crystal  space group  case  functional  remark  result
Pb$_4$Se$_4$SnTe(11$\bar{2}$0)  R$\bar{3}$m  8.7 Å film  AM05  -  ionization energy 4.4 eV
GaMn$_3$Pt$_{12}$  P4/mmm  Ir$_\text{Pt}$ center (site 3 of 5), 4.17% Ir  PBEsol+DMFT  -  long-time d-shell moment in the paramagnet (maximum over sites) 3.859 μ_B; largest instantaneous d-electron local moment 3.975 μ_B
ordered MoS$_{0.5}$Te$_{1.5}$  -  Bi$_\text{Te}$ center (site 2 of 3) in a sheet, 1 in 18  SOGGA  -  calculated max. energy gap near E$_F$ 0.893 eV; calculated E$_{gap}$ (HOMO-LUMO) 0.000 eV
Ir$_5$Ta$_4$  I4/mmm  Cu$_\text{Ir}$ center (next to 6 Ir and 6 Ta), 1 in 15  DFT-r2SCAN  -  unit-cell parameter a 8.479 Å; c-axis lattice parameter 3.933 Å; average distance from the dopant site to its 12 nearest neighbors 2.778 Å; relative change in mean atomic volume -0.371 %
In2Ga3Al3P8  Pm  -  DFT (LDA)  -  calculated max. energy gap near E$_F$ 1.192 eV; calculated E$_{gap}$ (HOMO-LUMO) 1.192 eV
Pd3TeSe3  Cm  -  SG4  doubtful: it includes the strain energy of another functional's geometry  energy relative to the composition-weighted average of Pd$_3$Te$_4$ and Pd$_3$Se$_4$ in their C2/m forms 10.99 meV atom⁻¹
In$_2$S$_2$Se$_2$Zn  P1  Cu$_\text{Zn}$ center, 1 in 5  PET-OMat-S (machine-learned potential)  -  substitution energy 1.5 eV
SrZnOTe  Cmc21  (100) surface, 4.2 Å film  HISS  -  ionization energy 5.8 eV
BiLa$_2$SbScZr  Imm2  -  DFT-HSE06  -  mean atomic volume 29 Å³ per atom
Pd$_2$Pt  P$\bar{1}$  -  DFT-HSE06  -  electronic density of states near the Fermi level (within about 0.4 eV) 1.231 states/eV per atom
HgK$_2$Se$_4$Sn  I$\bar{4}$2m  Va$_\text{K}$ (q = 0) center, 32-atom cell, from the pure elements  DFT (LDA)  doubtful: it includes the strain energy of another functional's geometry  formation energy E$_f$ 3.3 eV
AgGaO$_8$Se$_2$  C2/m  Ag$_\text{Ga}$ (q = 0) center, 48-atom cell  AM05  doubtful: the moment doesn't fit the electron count, so bands are partly filled on this k-mesh  total magnetic moment per cell 1.885 μ_B; maximum site-projected spin moment 0.534 μ_B
Ga₂SeSTe  Cc  -  WC  -  mean atomic volume 27 Å³ per atom
AlGa$_5$N$_6$  C222  Va$_\text{Ga}$ (q = 0) center (site 2 of 3), 24-atom cell, from the pure elements  DFT-PBEsol  -  formation energy E$_f$ 7.2 eV
CoNi$_2$Si$_5$V(010)  Imm2  3.8 Å film  DFT-HSE06  -  calculated minimum vertical band gap 0.362 eV
FeLiNbSn  F$\bar{4}$3m  Nb$_\text{Fe}$ (q = 0) center, 32-atom cell  r2SCAN+rVV10  doubtful: the moment doesn't fit the electron count, so bands are partly filled on this k-mesh  total magnetic moment per cell 2.413 μ_B; maximum site-projected spin moment 1.367 μ_B